DFT results

When an O atom (neighbours Ga at 1.86 Å (which has 4 O), Zn at 1.98 Å (5 O), Ga at 2.09 Å (6 O), In at 2.39 Å (3 O); 3.49 Å from the defect) at an O vacancy (charge 0; the missing O was bonded to 1 In, 1 Ga and 2 Zn; nearest metals In at 1.5 Å, Ga at 1.8 Å, Zn at 2.2 Å, Zn at 2.7 Å and Ga at 3.5 Å) in non-crystalline InGaZnO4 formed by cooling at 3 kelvin per picosecond (1 eV broadening, energy scale calibrated to ZnO's measured peak) is calculated with r2SCAN with half a core hole (remark: such values missed their lab check; a learned potential made the glass; includes a lasting rearrangement of the glass), the leading-edge position of the O K-edge XAS at σ_abs = 0.25 Mb is 532.38 eV, the O K-edge absorption centroid position in the 528–548 eV window is 538.81 eV, the position of the 1st of 2 absorption peaks at the O K edge is 535.5 eV and the E_peak (O K-edge XAS, 2nd of 2 peaks) is 539.3 eV.